Simulation summary

Within OFR2, tetragonal Ir2 V1 Zn1 (P4/mmm) (+2% biaxial strain in the (001) plane) is found to have an average volume per atom of 13.8 Å3/atom.

Within rVV10, Hf3S5Te (P3m1) is found to have an average volume per atom of 24.0 Å3/atom.

Within DFT-LDA, orthorhombic molybdenum diphosphide (Cmc2_1) (-1% biaxial strain in the (100) plane) is found to have an average volume per atom of 14.1 Å3/atom.

trigonal C1 Hf2 N2 Zr1 (P3m1) (+1.5% uniaxial strain along [11-20]) was studied in SevenNet-l3i5 (machine-learned potential), where its average volume per atom equals 12.3 Å3/atom.